First-principles data

1. a-InGaZnO4, O atom (bonded to 1 Ga and 2 Zn; 2.77 Å from the defect) at an O vacancy holding two H (charge +2; as one H on metal and a hydroxyl; the missing O was bonded to 3 In and 1 Zn; nearest metals In at 1.8 Å, Zn at 2.0 Å, In at 2.4 Å, In at 2.6 Å and Ga at 3.5 Å): r²SCAN (remark: not checked against measurements; a learned potential made the glass; includes a lasting rearrangement of the glass; without the cell's charged background, about 0.2 eV higher per unit of positive charge; with the core hole its sign may differ) O 1s binding energy shift without final-state effects, relative to the O average in the defect-free film 0.60 eV, initial-state O 1s core-level shift (CLS) from the same atom's binding energy in the pristine structure 0.23 eV
2. a-In-Zn-O (cation ratio In:Zn = 1:1), O atom (bonded to 2 In and 1 Zn; 3.49 Å from the defect) at interstitial H (charge -1; as a hydroxyl; nearest metals In at 2.6 Å, In at 2.7 Å, In at 2.7 Å, Zn at 2.9 Å and Zn at 3.1 Å): r²SCAN (remark: not checked against measurements; a learned potential made the glass; metals trap two of the electrons, and in HSE06 such forms are almost never as stable as charge +1; includes a lasting rearrangement of the glass; without the cell's charged background, about 0.2 eV higher per unit of positive charge; with the core hole its sign may differ) O 1s binding energy shift without final-state effects, relative to the O average in the defect-free film -0.10 eV, initial-state O 1s core-level shift (CLS) from the same atom's binding energy in the pristine structure 0.21 eV
3. a-Ga-Zn-O (cation ratio Ga:Zn = 1:2), O atom (bonded to 2 Ga and 1 Zn; 3.75 Å from the defect) at an O vacancy (charge 0; the missing O was bonded to 1 Ga and 2 Zn; nearest metals Ga at 1.5 Å, Zn at 1.6 Å, Zn at 2.0 Å, Ga at 3.1 Å and Zn at 3.6 Å): r²SCAN (remark: not checked against measurements; a learned potential made the glass; with the core hole its sign may differ) O 1s binding energy shift without final-state effects, relative to the O average in the defect-free film 0.35 eV, initial-state O 1s core-level shift (CLS) from the same atom's binding energy in the pristine structure -0.03 eV
4. amorphous In-Ga-Zn oxide (In:Ga:Zn = 1:2:1), O atom (bonded to 1 In, 1 Ga and 1 Zn; 3.49 Å from the defect) at interstitial H (charge -1; as a hydroxyl; nearest metals Ga at 2.5 Å, Ga at 2.6 Å, Zn at 2.6 Å, In at 2.8 Å and Ga at 2.8 Å): r²SCAN (remark: not checked against measurements; a learned potential made the glass; it may ionize in a larger cell; metals trap two of the electrons, and in HSE06 such forms are almost never as stable as charge +1; without the cell's charged background, about 0.2 eV higher per unit of positive charge; with the core hole its sign may differ) O 1s binding energy shift without final-state effects, relative to the O average in the defect-free film -0.26 eV, initial-state O 1s core-level shift (CLS) from the same atom's binding energy in the pristine structure -0.11 eV
5. amorphous In-Ga-Zn-O (In:Ga:Zn = 3:1:1), O atom (bonded to 2 In and 1 Zn; 2.84 Å from the defect) at interstitial H (charge +1; as a hydroxyl; nearest metals Ga at 2.4 Å, Zn at 2.7 Å, Zn at 2.8 Å, Zn at 2.9 Å and Ga at 3.0 Å): r²SCAN (remark: not checked against measurements; a learned potential made the glass; without the cell's charged background, about 0.2 eV higher per unit of positive charge; with the core hole its sign may differ) O 1s binding energy shift without final-state effects, relative to the O average in the defect-free film -0.02 eV, initial-state O 1s core-level shift (CLS) from the same atom's binding energy in the pristine structure 0.32 eV
6. a-In-Zn-O (cation ratio In:Zn = 1:5), O atom (bonded to 2 In and 3 Zn; 3.76 Å from the defect) at interstitial H (charge +1; as a hydroxyl; nearest metals Zn at 2.4 Å, Zn at 2.5 Å, Zn at 2.5 Å, Zn at 2.6 Å and Zn at 2.7 Å): r²SCAN (remark: not checked against measurements; a learned potential made the glass; includes a lasting rearrangement of the glass; without the cell's charged background, about 0.2 eV higher per unit of positive charge; with the core hole its sign may differ) O 1s binding energy shift without final-state effects, relative to the O average in the defect-free film -0.08 eV, initial-state O 1s core-level shift (CLS) from the same atom's binding energy in the pristine structure 0.06 eV
7. a-Ga-Zn-O (cation ratio Ga:Zn = 1:5), O atom (bonded to 4 Zn; 3.24 Å from the defect) at interstitial H (charge -1; as H on metal; nearest metals Zn at 1.6 Å, Zn at 1.7 Å, Zn at 3.2 Å, Zn at 3.2 Å and Zn at 3.2 Å): r²SCAN (remark: not checked against measurements; a learned potential made the glass; usually not the lowest form at this charge; without the cell's charged background, about 0.2 eV higher per unit of positive charge; with the core hole its sign may differ) O 1s binding energy shift without final-state effects, relative to the O average in the defect-free film 0.21 eV, initial-state O 1s core-level shift (CLS) from the same atom's binding energy in the pristine structure 0.12 eV
8. amorphous In-Ga-Zn-O (In:Ga:Zn = 2:1:1), O atom (bonded to 3 In; 3.56 Å from the defect) at an O vacancy holding one H (charge -1; as H on metal; the missing O was bonded to 2 In and 2 Zn; nearest metals Zn at 1.5 Å, In at 2.1 Å, In at 2.2 Å, Zn at 2.4 Å and In at 3.4 Å): r²SCAN (remark: not checked against measurements; a learned potential made the glass; it may ionize in a larger cell; metals trap two of the electrons, and in HSE06 such forms are almost never as stable as charge +1; without the cell's charged background, about 0.2 eV higher per unit of positive charge; with the core hole its sign may differ) O 1s binding energy shift without final-state effects, relative to the O average in the defect-free film -0.29 eV, initial-state O 1s core-level shift (CLS) from the same atom's binding energy in the pristine structure 0.14 eV
9. amorphous In-Ga-Zn-O (In:Ga:Zn = 1:1:4), O atom (bonded to 2 In and 1 Ga; 3.12 Å from the defect) at interstitial H (charge -1; as H on metal; nearest metals Ga at 1.6 Å, In at 2.2 Å, Zn at 2.5 Å, In at 3.4 Å and Ga at 3.5 Å): r²SCAN (remark: not checked against measurements; a learned potential made the glass; usually not the lowest form at this charge; includes a lasting rearrangement of the glass; without the cell's charged background, about 0.2 eV higher per unit of positive charge; with the core hole its sign may differ) O 1s binding energy shift without final-state effects, relative to the O average in the defect-free film 0.09 eV, initial-state O 1s core-level shift (CLS) from the same atom's binding energy in the pristine structure 0.42 eV
10. amorphous In-Ga-Zn-O (In:Ga:Zn = 2:2:1), O atom (bonded to 2 In, 1 Ga and 1 Zn; 3.80 Å from the defect) at interstitial H (charge -1; as a hydroxyl; nearest metals Zn at 2.6 Å, In at 2.7 Å, In at 2.8 Å, In at 3.0 Å and Ga at 3.2 Å): r²SCAN (remark: not checked against measurements; a learned potential made the glass; metals trap two of the electrons, and in HSE06 such forms are almost never as stable as charge +1; includes a lasting rearrangement of the glass; without the cell's charged background, about 0.2 eV higher per unit of positive charge; with the core hole its sign may differ) O 1s binding energy shift without final-state effects, relative to the O average in the defect-free film -0.43 eV, initial-state O 1s core-level shift (CLS) from the same atom's binding energy in the pristine structure -0.37 eV
11. a-In-Ga-O (cation ratio In:Ga = 3:1), O atom (bonded to 2 In and 1 Ga; 2.75 Å from the defect) at an O vacancy holding one H (charge +1; as H on metal; the missing O was bonded to 3 In and 1 Ga; nearest metals Ga at 1.8 Å, In at 2.3 Å, In at 2.4 Å, In at 2.8 Å and In at 3.7 Å): r²SCAN (remark: not checked against measurements; a learned potential made the glass; without the cell's charged background, about 0.2 eV higher per unit of positive charge; with the core hole its sign may differ) O 1s binding energy shift without final-state effects, relative to the O average in the defect-free film 0.50 eV, initial-state O 1s core-level shift (CLS) from the same atom's binding energy in the pristine structure 0.13 eV
12. a-In-Zn-O (cation ratio In:Zn = 2:1), O atom (bonded to 4 In; 3.90 Å from the defect) at interstitial H (charge +1; as a hydroxyl; nearest metals Zn at 2.3 Å, In at 2.6 Å, In at 2.7 Å, In at 2.8 Å and In at 2.8 Å): r²SCAN (remark: not checked against measurements; a learned potential made the glass; without the cell's charged background, about 0.2 eV higher per unit of positive charge; with the core hole its sign may differ) O 1s binding energy shift without final-state effects, relative to the O average in the defect-free film 0.14 eV, initial-state O 1s core-level shift (CLS) from the same atom's binding energy in the pristine structure 0.01 eV